{"compound": "4H-SiC(0001), with one OH on each top Si atom", "system": "etch step (*C)3Si(OH) + HF(g) → (*C)3SiF + H2O(g) (HF replacing OH), 0.98 nm² cell", "method": "r²SCAN+rVV10", "remark": "on the hexagonally stacked one of this polytype's two terraces", "energy of the highest occupied state of the initial slab, referenced to vacuum [eV]": -5.79, "lowest unoccupied level of the slab relative to the vacuum level before reaction [eV]": -3.01, "top of the slab's occupied states relative to vacuum at the end of the step, with any evolved gas removed [eV]": -5.91, "lowest unoccupied energy level of the slab relative to vacuum after the reaction step and removal of any gaseous product [eV]": -3.13}
{"compound": "initially pristine α-Al2O3(0001) after substitution of 2 F for each of 0.7 O atoms per nm²", "system": "1.37 nm² supercell", "method": "r²SCAN+rVV10", "highest occupied energy level of the slab with respect to vacuum [eV]": -7.02, "CBM of the slab vs. vacuum [eV]": -1.80}
{"compound": "Si(100)-(2×1), with one Cl on each dimer atom", "system": "etch step (*Si)2(*SiCl)SnCl + HCl(g) → (*Si)2SnCl2 + *SiHCl (HCl breaking the Sn-Si dimer bond; Sn in place of the reacting Si atom), 1.18 nm² cell", "method": "r²SCAN+rVV10", "remark": "its k-points omit Γ, so the gap may be too wide", "energy of the highest occupied state of the initial slab, referenced to vacuum [eV]": -6.24, "lowest unoccupied level of the slab relative to the vacuum level before reaction [eV]": -4.77}
{"compound": "clean Si(001)-2×1, calculated in a cell of four dimers", "system": "neutral Ge atom on Si's site, cell area 1.18 nm²", "method": "r²SCAN+rVV10", "remark": "its k-points omit Γ, so the gap may be too wide", "highest occupied level of the slab (with Ge in the third atomic layer (between the dimer rows), relative to vacuum) [eV]": -5.33, "lowest unoccupied level of the slab (with Ge in the third atomic layer (between the dimer rows), relative to vacuum) [eV]": -4.87, "highest occupied level of the slab (with Ge in the third atomic layer (under a dimer row), relative to vacuum) [eV]": -5.33, "lowest unoccupied level of the slab (with Ge in the third atomic layer (under a dimer row), relative to vacuum) [eV]": -4.87}
{"compound": "α-cristobalite SiO2(101) with 4.9 single silanols per nm², in which 2.5 OH per nm² have been replaced by F", "system": "1.63 nm² supercell", "method": "HSE06//r²SCAN+rVV10", "highest occupied energy level of the slab with respect to vacuum [eV]": -9.49, "CBM of the slab vs. vacuum [eV]": -1.60}
{"compound": "amorphous Si3N4 with 4.3 NH2 and 4.3 NH per nm²", "system": "full inhibitor layer of hexafluoroacetylacetone (enol) (bound by Hhfac + NH2* → C5HO2F6* + NH3), 1.16 nm² cell, 1.7 molecules per nm²", "method": "r²SCAN+rVV10", "remark": "one patch of a glass that a learned potential made; the slab has a lower form", "vacuum-aligned highest occupied level of the slab [eV]": -5.36, "LUMO energy of the slab relative to the vacuum level [eV]": -3.85}
{"compound": "(001) surface of hydroxylated monoclinic HfO2, 7.6 bridging OH groups per nm², following adsorption of 3.8 HCl per nm²", "system": "1.05 nm² supercell", "method": "HSE06//r²SCAN+rVV10", "highest occupied energy level of the slab with respect to vacuum [eV]": -8.61, "CBM of the slab vs. vacuum [eV]": -3.10}
{"compound": "AlN(10-10), with one NH2 on each top Al and one H on each top N", "system": "reaction N-AlMeCl* + NH2 → N-AlCl(CH2)* + NH3 (hydrogen abstraction by a radical; following N-H* + AlMe2Cl → N-AlMeCl* + CH4; the grafted Al is bonded to one N and one NH2 of the surface), 0.93 nm² cell", "method": "r²SCAN+rVV10", "top of the slab's occupied states referenced to vacuum after the step once any gaseous product has left [eV]": -5.74, "slab LUMO energy relative to vacuum after the reaction step (any gaseous product removed) [eV]": -2.94, "shift in the cell's dipole toward the vacuum after the step and purge of any gaseous product, referenced to the pre-step surface [e Å]": 0.00}